First-principles data

We ran DFT-r2SCAN on ScSn [Cmcm] and found that its atomic volume is 24 Å3/atom. When TiNbWAl [P4mm] (at 7.5 GPa) is calculated with DFT-PBEsol, the lowest q = 0 optical phonon frequency ν_opt (minus sign if imaginary) is 166.4 1/cm. When Sc2GaN3 [P-3m1, #164] (biaxial ε_∥ = +0.5%, (0001) plane) is calculated with rVV10, the computed energy band gap is 0.8 eV. We ran DFT (LDA) on Pb2SnSTe2 [P3m1, #156] (+1.6% (0001) biaxial strain, out-of-plane dimension fixed) and found that its ΔE vs. the undeformed cell is 5.049 meV atom⁻¹ and its mean in-plane stress (negative in compression) is 1.784 GPa. We ran WC on Co2B (dicobalt boride) [I4/mcm, #140] (remark: doubtful: it includes the strain energy of another functional's geometry) and found that its E_f is -0.3 eV/atom. When Ag2LiSbTe4 [I-42m] is calculated with PET-OMAD-S (machine-learned potential), the bulk modulus B_0 is 36 GPa. When Mo4InC2As [P-6m2, #187] is calculated with DFT-r2SCAN (remark: doubtful), the resistivity ρ at 300 K is 72 μΩ·cm. When GaAl3SbAs3 [R3m, #160] is calculated with DD-r2SCANH, the computed energy band gap is 1.3 eV.